compound; symmetry; case; theory; remark; result; lab value
Pd3In2As; Cmc21; (100) surface plane, 11.6 Å thick film; r²SCAN; doubtful: the cells may differ in a second way, such as a distortion that only some of them made, so their differences needn't come from the stated change; E_vac − EF 4.33 eV; -
Al6PAs4Sb; Pm; Se substituting for Sb, 1 in 4; AM05; doubtful: it includes the strain energy of another functional's geometry; energy of substitution -0.71 eV; -
Fe2IrRh6; C2/m; (001) surface plane, 12.9 Å thick film; r²SCAN; -; total magnetic moment per atom 0.87 μB per atom; -
CaLa2Ag6; P6/mmm; (10-10) surface plane, 21.4 Å thick film; r²SCAN; -; density of states within about 0.2 eV of the Fermi energy 0.669 states/eV per atom; -
TiN3Cl3; P-1; neutral Cl vacancy (site 2 of 3), 28-atom cell; rVV10; -; "net spin magnetic moment per cell 1 μB; highest spin moment of any atom 0.437 μB"; -
Zr3AlS; Cmcm; neutral zirconium monovacancy (15-fold site), periodic cell with 30 atoms; r²SCAN+SOC; -; density of states within about 0.4 eV of the Fermi energy 0.640 states/eV per atom; -
niobium monophosphide; P21/m; -; PET-OMAD-S (machine-learned potential); -; atomic volume 14.9 A^3/atom; -
CsReF8; P4/nmm; Rb substituting for Cs, 1 in 4; HSE06; -; "cell length a 7.901 angstrom; cell parameter along the c axis 5.379 angstrom; mean dopant-site bond length (CN = 12) 3.208 angstrom; volume change per atom -2.047 %"; -
SrSbAsO6; P312; (11-20) surface plane, 5.1 Å thick film; r²SCAN+rVV10; -; specific surface energy 1.10 J m-2; -
Si8C5Ge3; Cm; As substituting for Ge (site 1 of 3), 1 in 6; LDA; -; density of states within about 0.4 eV of the Fermi energy 0.136 states/eV per atom; -
B6As5Sb; Pm; aluminum-for-boron substitution (site 6 of 6), substitution level 1/24; r²SCAN; -; energy of substitution 0.51 eV; -
Heusler TaRu2Al; Fm-3m; -; PET-OMat-S (machine-learned potential); -; atomic volume 14.8 A^3/atom; -
Co4NiAl5; P4/mmm; (110) surface plane, 6.0 Å thick film; GGA-PBEsol; -; density of states within about 0.2 eV of the Fermi energy 0.739 states/eV per atom; -
AgCuAsO4; I-4; neutral antisite copper on the silver sublattice, periodic cell with 28 atoms; B3LYP; -; "calculated largest energy gap near the Fermi level 1.018 eV; calculated electronic gap between occupied and empty levels 1.018 eV; net spin magnetic moment per cell 4 μB; highest spin moment of any atom 0.716 μB"; -
Na2ZnPH; P21/m; (100) surface, 12.0 Å film; HISS; -; conduction band minimum below the vacuum level 0.87 eV; -
Y4CSeS; Imma; -; SCAN; -; density of states within about 0.4 eV of the Fermi energy 0.498 states/eV per atom; -
In2AlSb3; Cm; (010) surface plane, 5.8 Å thick film; GGA-PBEsol; -; E_vac − EF 4.32 eV; -
IrGaGe2; Cmcm; (110) surface plane, 3.6 Å thick film; HSEsol; -; calculated E_gap 0.00 eV; -
beta-As2Te3; R-3m; S substituting for As, 1 in 14; SCAN; doubtful: it includes the strain energy of another functional's geometry; energy of substitution 0.99 eV; -
Zr5Sn4; P63/mcm; lead-for-tin substitution (8-fold site), doped with 12.5% lead; EV93; -; density of states within about 0.4 eV of the Fermi energy 0.603 states/eV per atom; -
Mg2PbF6; P-31m; (10-11) surface plane, 10.3 Å thick film; r²SCAN; -; conduction band minimum below the vacuum level 2.33 eV; -
GeSiCSn; Cm; aluminum-for-germanium substitution (site 1 of 3), substitution level 1/6; mBEEF; -; density of states within about 0.4 eV of the Fermi energy 0.130 states/eV per atom; -
ZnPS3; R-3; -; rVV10; -; ΔHf -0.52 eV/atom; -
Be2Zn3SSe4; Cm; neutral Be vacancy (next to 2 S and 2 Se), 30-atom cell; r²SCAN; doubtful: the moment doesn't fit the electron count, so bands are partly filled on this k-mesh; "net spin magnetic moment per cell 0.728 μB; highest spin moment of any atom 0.154 μB"; -
Tl2CdGeSe4; I-42m; -; HSE06; -; calculated E_gap 1.27 eV; band gap = 1.71 eV (tetragonal)
Ca3PdZn8; C2/m; (100) surface, 8.7 Å film; r²SCAN; -; E_vac − EF 3.46 eV; -
WCo3; Pmmn; (100) surface plane, 6.1 Å thick film; PBEsol+DMFT; -; calculated E_gap 0.00 eV; -
Mg3PtGa3Ge2; P-62m; -; GGA-PBEsol; -; density of states within about 0.4 eV of the Fermi energy 0.216 states/eV per atom; -
AuCr4GaS8; F-43m; -; PBEsol+DMFT; not the ground state; "largest long-lived d-shell local moment in the paramagnetic state 3.108 μB; largest instantaneous d-shell magnetic moment 3.317 μB"; -
Cs4RuO4; C2/m; (010) surface plane, 13.2 Å thick film; r²SCAN; -; specific surface energy 0.45 J m-2; -
MgCdO2; Pmmn; (001) surface plane, 12.8 Å thick film; HISS; doubtful: it includes the strain energy of another functional's geometry; specific surface energy 1.36 J m-2; -
Y3Sc4N7; Imm2; carbon-for-nitrogen substitution (site 3 of 7), substitution level 1/14; GGA-PBEsol; -; energy of substitution 3.92 eV; -